{"formula": "the product complex of the gas-phase ligand exchange IrF6 + Al(CH3)2Cl → IrClF5 + Al(CH3)2F", "case": "quartet", "xc": "PW6B95-D3(BJ)//ωB97X-D3(BJ)", "remark": "not checked against measurements; strong spin-orbit coupling is left out", "enthalpy minus the summed enthalpies of the isolated reactants, all at 298 K [kJ/mol]": -295.5}
{"formula": "NiSi", "sg": "Pnma", "case": "free-standing 0.77 nm thick (100) film, 12 atomic layers, both faces Si-terminated and cut 0.87 Å above the next Ni layer", "xc": "PBEsol on rescaled r2SCAN geometries", "remark": "not checked against measurements", "E − E_bulk per atom at 0 K [eV per atom]": 0.467, "excess energy per unit nominal surface area at 0 K [J/m²]": 2.42}
{"formula": "hydroxylated monoclinic HfO₂(1̄11) surface with terminal and bridging OH densities of 2.3 and 2.3 nm⁻², respectively", "case": "reaction O-H* + SiMe3(NEt2) → O-SiMe3* + HNEt2 (first ligand exchange), lateral cell area of 1.31 nm²", "xc": "rev-vdW-DF2//r2SCAN+rVV10", "remark": "not checked against measurements", "adsorption energy prior to reaction, negative for binding [eV]": -0.86, "reaction energy from separated reactants to separated products [eV]": -0.77, "reaction energy for the lowest-energy site found, between separated reactants and separated products [eV]": -1.00, "pre-desorption reaction energy, from separated reactants to adsorbed products [eV]": -0.98, "E_des (product) [eV]": 0.21}
{"formula": "gaseous PI3", "case": "name: phosphorus triiodide", "xc": "r2SCAN-D4//ωB97X-D3(BJ)", "remark": "this method's mean absolute error is over its lab check's limit", "VIE [eV]": 8.70}